We ran MS-B86bl on trigonal CsHgInF$_6$ (P312) and found that its ΔH$_f$ is -2.11 eV/atom. When orthorhombic Li$_4$CuPBrCl (Imm2) is calculated with DFT-r2SCAN, the ΔH$_f$ is -1.12 eV/atom. We ran DFT (LDA) on cubic ordered Hf$_{0.5}$Zr$_{0.5}$Co$_2$ (F$\bar{4}$3m) and found that its density of electronic states g(E) within roughly 0.2 eV on either side of the Fermi level is 1.303 states/eV per atom. When rhombohedral Ta$_4$W (R$\bar{3}$m) (ε_[11$\bar{2}$0] = -4.5%, uniaxial) is calculated with DFT-r2SCAN, the density of electronic states g(E) within roughly 0.2 eV on either side of the Fermi level is 0.993 states/eV per atom, the strain energy per atom is 20.53 meV per atom and the uniaxial tensile stress (negative in compression) is -8.026 GPa. We ran EAM (force field) on hcp Ru (P63/mmc) and found that its lowest optical-branch frequency at the BZ center (negative for an imaginary mode) is 159.4 1/cm. When trigonal SrTiV$_2$O$_8$ (P$\bar{3}$m1) is calculated with PET-MAD-S 1.6 (machine-learned potential) (remark: without LO-TO splitting), the highest phonon wavenumber at q = 0 (without LO–TO splitting) is 957 1/cm. We ran evGW0@r2SCAN on fluorite-type SrCl2 (Fm-3m) (-2.4% uniaxial strain along [110]) and found that its computed energy gap is 8.21 eV. In experiments on unstrained SrCl2 (Fm-3m), the band gap is 7.5 eV. We ran DFT-r2SCAN on chalcopyrite zinc tin antimonide (biaxially strained by +1.5% in the (110) plane) and found that its lattice constant a is 6.333 angstrom, its cell length c is 12.86 angstrom, its calculated density is 5.509 g/cm^3, its average nearest-neighbor distance is 2.704 angstrom, its shortest Sn nearest-neighbour distance is 2.844 angstrom and its d$_{max}$ from Sn to its first coordination shell is 2.860 angstrom. In the lab, unstrained ZnSnSb2 (chalcopyrite, I-42d) shows a = 6.273, c = 12.546 Å (298 K) and a density of 5.752 g/cm³ (X-ray). We ran PBEsol+SOC on tetragonal HfZrCu (I4mm) and found that its density of electronic states g(E) within roughly 0.2 eV on either side of the Fermi level is 0.552 states/eV per atom and its ⟨v$_F$⟩ is 3.839 10⁵ m/s. When orthorhombic Ga$_4$PNSb$_2$ (Amm2) is calculated with DFT-HSE06, the v$_t$ (polycrystal) is 2.168 km s⁻¹ and the θ$_D$ from the mean sound velocity is 260.1 K. When orthorhombic W$_5$Pt (Cmmm) is calculated with DFT-HSE06, the computed energy gap is 0.00 eV. When LuSBr (Pmmn) (on the lattice of TbSBr) is calculated with HSE06+BSE, the refractive index at 589 nm including excitonic effects is 2.398. We ran DFT-HSE06 on orthorhombic AgCd$_2$GaO$_4$ (Pmn2$_1$) and found that its ΔH$_f$ is -1.14 eV/atom. When Hf3Pt2 (P-3m1) is calculated with DFT-PBEsol, the cell volume per atom is 20.5 Å³/atom. When rhombohedral ScTl$_2$InCl$_6$ (R3) (+3% [1$\bar{1}$00] uniaxial strain, lateral dimensions fixed) is calculated with DFT-PBEsol, the lowest optical-branch frequency at the BZ center (negative for an imaginary mode) is 31.04 1/cm, the average ε$_∞$ is 3.965 and the mean long-wavelength refractive index is 1.991. We ran BEEF-vdW on hexagonal Rb$_2$CdZnBi$_2$ (P$\bar{6}$m2) and found that its bulk modulus is 17 GPa.